DFT results

LAK on r2SCAN geometries run on amorphous indium gallium zinc oxide with an atomic ratio of In:Ga:Zn = 3:2:1, O atom (bonded to 1 In, 1 Ga and 1 Zn; 2.68 Å from the defect) at interstitial H (charge -1; as H on metal; nearest metals In at 1.9 Å, In at 1.9 Å, Zn at 2.3 Å, In at 2.7 Å and Ga at 3.3 Å) (remark: such values missed their lab check; a learned potential made the glass; usually not the lowest form at this charge) finished: C_Q (e²qQ/h) of ¹⁷O = 4.86 MHz
HSE06 on r2SCAN geometries run on amorphous In-Zn oxide (In:Zn = 1:1), O atom (bonded to 2 In and 2 Zn at 1.96 to 2.18 Å), defect-free, quenched sample 6 (remark: such values missed their lab check; a learned potential made the glass) finished: C_Q (e²qQ/h) of ¹⁷O = 2.05 MHz
HSE06 on r2SCAN geometries run on non-crystalline In-Ga oxide of metal composition In:Ga = 1:2, O atom (bonded to 2 In and 2 Ga; 3.38 Å from the defect) at interstitial H (charge -1; as H on metal; nearest metals Ga at 1.6 Å, In at 2.1 Å, Ga at 2.8 Å, Ga at 2.8 Å and Ga at 2.8 Å) (remark: such values missed their lab check; a learned potential made the glass; usually not the lowest form at this charge; the sign means little, as η is near 1) finished: C_Q (e²qQ/h) of ¹⁷O = 2.42 MHz
LAK on r2SCAN geometries run on amorphous indium gallium zinc oxide with an atomic ratio of In:Ga:Zn = 1:3:2, O atom (bonded to 1 In, 1 Ga and 1 Zn; 3.26 Å from the defect) at an O vacancy holding two H (charge 0; as two H on metals; the missing O was bonded to 2 Ga and 2 Zn; nearest metals Zn at 1.9 Å, Ga at 2.0 Å, Ga at 2.1 Å, Zn at 2.4 Å and Zn at 3.4 Å) (remark: such values missed their lab check; a learned potential made the glass) finished: C_Q (e²qQ/h) of ¹⁷O = 6.21 MHz